Computed values

* Fe2Pt3Ni (P4/mmm): r²SCAN net magnetic moment μ 1.39 μB per atom
* Sc2Ti2GaGe (P4mm), superlattice period 1 + 1: PBEsol+SOC net magnetic moment μ 0.10 μB per atom
* La2Ce2Au3Ga (Pmm2), superlattice period 1 + 1: mBEEF net magnetic moment μ 0.39 μB per atom
* Mn2FeIr2CoAlGa (P-4m2), superlattice period 2 + 2: HSE net magnetic moment μ 1.52 μB per atom
* MnCoFe6Pd2Ni2 (Pm), 2 + 2 superlattice: GGA-PBEsol (remark: doubtful) net magnetic moment μ 1.32 μB per atom
* CrSCl, two-dimensional crystal: r2SCAN+rVV10 net magnetic moment μ 1.00 μB per atom
* SrEu2Bi2 (P-3m1): HSE03 net magnetic moment μ 2.80 μB per atom
* HfTaMn2 (P4/mmm): GGA-PBEsol net magnetic moment μ 0.10 μB per atom